Computed values

Formula & Symmetry & Case & Theory & Volume per atom [Å³ per atom] \\
\hline
orthorhombic TcCoSi2 & Ibam & spin polarization neglected & DFT-r2SCAN & 11.9 \\